Simulation summary

Task: estimate the hybrid DFT (HSE06) result for an Y–F defect pair (Y_Zr–F_O) in hafnium zirconium oxide (HfZrO4) (Pc) (polar orthorhombic phase, Hf and Zr in alternate (001) planes, charge +1, spin 1/2, on the O site with 1 Hf and 2 Zr at a mean 2.11 Å, about C1 symmetry, nucleus: Zr with 7 O at 1.99 to 2.27 Å, 3.11 Å from the atom with the most spin) (remark: a lower, rearranged state exists; the isotropic part is numerically unsure by about 3 MHz; the isotropic part lacks core polarization).
Answer: ⁹¹Zr Fermi contact term A_iso 2.70 MHz

Q: What does DD-PBE0 on HSE06 geometries give for a Si–Cl defect pair (Si_Zr–Cl_O) in baddeleyite (ZrO2) (charge 0, spin 1/2, on the O site with 3 Zr at a mean 2.09 Å, about C1 symmetry, nucleus: Zr with 7 O at 2.05 to 2.31 Å, 3.3 Å from the atom with the most spin) (remark: hardly checked against measurements for such a metal; this charge is never the stable one; much of the isotropic part may be the PAW potential's error; the isotropic part is numerically unsure by about 3 MHz; the orbital term is left out, and may be large; the isotropic part lacks core polarization)?
A: The ⁹¹Zr Fermi contact term A_iso is 9.43 MHz.

Q: What does hybrid DFT (HSE06) give for a Zr–Lu defect pair (Zr_Hf–Lu_Hf) in m-HfO2 (charge 0, spin 1/2, about C1 symmetry, nucleus: Zr with 7 O at 2.01 to 2.27 Å, part of the defect, 3.8 Å from the atom with the most spin) (remark: the isotropic part is numerically unsure by about 3 MHz; the isotropic part lacks core polarization)?
A: The ⁹¹Zr Fermi contact term A_iso is 0.35 MHz.

Task: estimate the DD-PBE0 on HSE06 geometries result for a H–Zr defect pair (H_i–Zr_Al) in aluminum nitride (AlN) (charge -1, spin 1/2, about Cs symmetry, nucleus: Zr with 1 H at 1.85 Å and 5 N at 2.09 to 2.81 Å, part of the defect and with the most spin) (remark: hardly checked against measurements for such a metal; much of the isotropic part may be the PAW potential's error; the isotropic part is numerically unsure by about 3 MHz; the orbital term is left out, and may be large; the isotropic part lacks core polarization).
Answer: ⁹¹Zr Fermi contact term A_iso 79.3 MHz

Task: estimate the DD-PBE0 on HSE06 geometries result for a H–H defect pair (H_i–H_i) in tetragonal ZrSiO4 (I41/amd) (charge -1, spin 1/2, about C1 symmetry, nucleus: Zr with 8 O at 2.15 to 2.30 Å and 2 H at 2.29 to 2.46 Å, 3.63 Å from the atom with the most spin) (remark: hardly checked against measurements for such a metal; this charge is never the stable one; much of the isotropic part may be the PAW potential's error; the isotropic part is numerically unsure by about 3 MHz; the orbital term is left out, and may be large; the isotropic part lacks core polarization).
Answer: ⁹¹Zr Fermi contact term A_iso 15.0 MHz